Computed values

* (CH3)2NNH2* dissociation into N(CH3)2* and NH2* on Mo(110) with 1.8 preadsorbed CH2CHCHCH2 per nm², 1.12 nm² cell: harmonic transition-state theory on r2SCAN+rVV10//rev-vdW-DF2 (remark: the same calculation in rev-vdW-DF2 missed its lab check on clean surfaces' barriers; the layer has a lower arrangement that the search missed; any barrier to entering the layer is left out; may be too fast, as any rise to the separated fragments isn't counted) log10 of the reaction probability per collision from the gas (300 °C, if the layer doesn't block it) 0.0
* reaction Ru(cymene)(tmm)* → Ru(tmm)* + cymene* on Ru(0001) precovered with 5.0 H per nm², 1.59 nm² cell, cymene: p-cymene, tmm: trimethylenemethane: harmonic transition-state theory on optB88-vdW//rev-vdW-DF2 (remark: the same calculation in rev-vdW-DF2 missed its lab check on clean surfaces' barriers; the search may have missed a lower arrangement of the layer; any barrier to entering the layer is left out; the saddle is mainly another motion than the bond's breaking; may be too fast, as any rise to the separated fragments isn't counted) log10 of the reaction probability per collision from the gas (300 °C, if the layer doesn't block it) -0.1
* HCOOH* → HCO* + OH* on CH$_2$CHCH$_2$-precovered Rh(211) (2.8 CH$_2$CHCH$_2$/nm²), simulation cell of 1.07 nm² in the surface plane: harmonic transition-state theory on optB88-vdW//rev-vdW-DF2 (remark: the same calculation in rev-vdW-DF2 missed its lab check on clean surfaces' barriers; the layer rearranges into a higher form than its reference, and a lower one may exist; any barrier to entering the layer is left out) log10 of the reaction probability per collision from the gas (300 °C, if the layer doesn't block it) -3.0
* formation of CH$_3$C(CH$_2$)(CH$_3$)NH$_2$* and H* from (CH$_3$)$_3$CNH$_2$* on the Ir(111) slab with Cp preadsorbed at a surface density of 1.9 nm⁻², simulation cell of 1.61 nm² in the surface plane: harmonic transition-state theory on optB88-vdW//rev-vdW-DF2 (remark: the same calculation in rev-vdW-DF2 missed its lab check on clean surfaces' barriers; the layer has a lower arrangement that the search missed; any barrier to entering the layer is left out; may be too fast, as any rise to the separated fragments isn't counted) log10 of the reaction probability per collision from the gas (300 °C, if the layer doesn't block it) -1.2